First-principles data

1. Ga<sub>5</sub>AlP<sub>5</sub>As (#6), Ge at the Ga position (GeGa) (site 1 of 5), substituted fraction x = 1/10: LDA a-axis lattice constant 6.686 Å, b-axis length 3.854 Å, c 9.403 Å, average distance from the dopant site to its 4 nearest neighbors 2.384 Å, lattice volume change on a per-atom basis 0.374 %